Calculated properties

crystal, space group, system, method, remark, result
the gas-phase dissociative electron attachment e⁻ + Ta(NtBu)(NEt2) → Ta(NtBu) + NEt2⁻, -, -, ωB97M-V//ωB97X-D3(BJ), not checked against measurements, reaction threshold energy from thermochemistry at 0 K 3.01 eV
the gas-phase silylation IrCl3 + Si2H6 → Ir(SiH3)Cl2 + SiH3Cl, -, -, ωB97X-D3(BJ), -, entropy change of the reaction at 298 K and 1 bar 4.5 J/(mol K); ΣZPE(products) − ΣZPE(reactants) 4.2 kJ mol⁻¹
single Mg atom on free-standing monolayer 1H-WSe2 with a V_WSe6 vacancy complex (one W and its six Se neighbours missing), -, "where it lands, in a periodic sheet of 74 atoms", r²SCAN+rVV10, -, "HOMO level, with the atom-side vacuum level as zero -5.40 eV; E_LUMO − E_vac (atom side) -5.13 eV"
4H-SiC, P63mc, "F on C's site next to a vacancy of Si, 4H polytype, charge -2, spin 1/2, on the hexagonal site of Si and the quasi-cubic site of C, about C1 symmetry, nucleus: C with 3 Si at 1.83 to 1.84 Å, with the most spin", DD-PBE0 on HSE06 geometries, -, A_iso(¹³C) 112 MHz; anisotropic ¹³C HFC A_aniso (A∥ = A_iso + 2A_aniso) 58.3 MHz; Voronoi spin population of the atom 0.653 electrons
(0001) face of beta-Si3N4 carrying 6.0 NH2 sites and 6.0 NH sites per nm², -, "band of the bend of CH bonded to two C and Hf (mixed with the C-C stretch of CH bonded to two C and Hf; the 3rd highest in wavenumber of 5 such; 6 modes per cell) at the reacting site after the step N-H* + Hf(MeCp)2Me(OMe) → N-Hf(MeCp)2(OMe)* + CH4, 1.5 nm² cell", GGA-PBEsol, not checked against measurements; the product may have lower forms, out-of-plane IR intensity per cell 57 km/mol
"Mg-substituted InP (F-43m, In-site dopant fraction 6.25%, dopant concentration 1.2×10²¹ cm⁻³)", -, "periodic array of neutral dopants, at the undoped r2SCAN+rVV10 lattice", r²SCAN, the same calculation in HSE06 missed its lab check, "effect of spin-orbit interaction on the optical effective mass m*_opt (pure host, rigid bands, equal hole count) 4 %"
activated complex in the gas-phase protolytic reaction between Al(C2H5)3 and N2H4 that yields Al(NH2NH)(C2H5)2 and C2H6, -, singlet path, ωB97X-D3(BJ), -, Al-C distance (breaking bond) 2.16 Å; Mayer bond order of the scissile aluminum–carbon bond 0.60; H-N distance (breaking bond) 1.32 Å; Mayer bond order of the scissile hydrogen–nitrogen bond 0.41; forming Al–N bond length 1.94 Å; Mayer bond order of the forming Al-N bond 0.67
reduced-density amorphous InGaZnO4 (ρ = 5.53 g cm⁻³), -, "In atom (bonded to 5 O at 2.05 to 2.30 Å), defect-free, quenched sample 6", r²SCAN, "such values missed their lab check, which had only other elements; a learned potential made the glass", indium-115 quadrupolar coupling C_Q 191 MHz; electric field gradient asymmetry parameter 0.57
low-cristobalite SiO2(101) carrying 4.9 single silanol (≡Si–OH) sites per nm², -, "etch step (*CH2)(*O)2SiF + HF(g) + H2O(g) → (*CH2)(*O)SiF2 + *OH + H2O(g) (HF breaking the Si-O back bond, with H2O as the proton's relay; CH2 in place of one of the site's O neighbours), 1.63 nm² cell", rev-vdW-DF2//r²SCAN+rVV10, r2SCAN+rVV10 missed its lab check on barriers; a better way to the gas may need less, "ΔE_overall (maximum of later-state minus earlier-state energy, incl. desorption) 1.47 eV"
electron-induced dipolar dissociation of gaseous SiFCl2Br into Br⁻ and SiFCl2⁺, -, -, ωB97M-V//ωB97X-D3(BJ), not checked against measurements, reaction threshold energy from thermochemistry at 0 K 8.85 eV
surface reaction CH3C(C)CC(CH)CH2* + O* ⟶ CH2C(C)CC(CH)CH2* + OH* on the Ru(10-15) slab, -, -, RPBE//rev-vdW-DF2, not checked against measurements, energy of reaction with all species adsorbed separately 0.23 eV
tetragonal TaP, #109, "unsupported (112) film with a thickness of 1.74 nm, made, 16 atomic layers, unlike faces with the top one Ta-terminated", r²SCAN, "magnetic here, unlike the bulk, perhaps spuriously; functionals differ widely on its moments", "g(E_F), electronic density of states per atom at the Fermi level 0.383 states/(eV atom)"
"loss of one I atom from adsorbed SiCl3I to the surface, forming SiCl3* and I*, on Si-terminated Mo3Si(110)", -, -, harmonic transition-state theory on RPBE//rev-vdW-DF2, "an adsorbed state has a lower form, perhaps behind a barrier; DFT didn't follow the whole path; the reactant is unbound in this method, so this means little", log10(k_f/s⁻¹) at 200 °C 9.3; log10(k_f/s⁻¹) at 300 °C 9.8; log10(k_f/s⁻¹) at 400 °C 10.2
monoclinic HfO2, #14, "point defect Si_{Hf}, charge -1, C1 symmetry, local vibrational mode: the highest of 2, mainly a stretch of O-Si", RPBE at r²SCAN's lattice, "its lab check passed, but had no case like this", harmonic frequency 836 cm^-1
otherwise H-covered Si(001)-2×1, -, "reaction SiHCl3(g) → SiHCl2* + Cl* (dissociative adsorption) at neighbouring atoms of two dimers in one row (bare Si and bare Si), 2.36 nm² cell", transition-state theory on r²SCAN+rVV10, this method missed its lab check on barriers, log10 of the rate constant in s⁻¹ from the adsorbed state at 800 °C 10.4; log10 of the rate constant in s⁻¹ from the adsorbed state at 1000 °C 10.6
clean (110) facet of W, -, "Mo(CO)6 adsorbed on a full inhibitor layer of octylphosphonic acid (bound by OctPO3H2 → PC8H18O3* + ½ H2; 5.4 per nm²), 1.48 nm² cell, gas at 10 Pa", transition-state theory on optB88-vdW//r²SCAN+rVV10, not checked against measurements; with estimated vibrations, "log10 of the equilibrium fractional coverage by the intact molecule at 250 °C, ignoring reactions -6.5"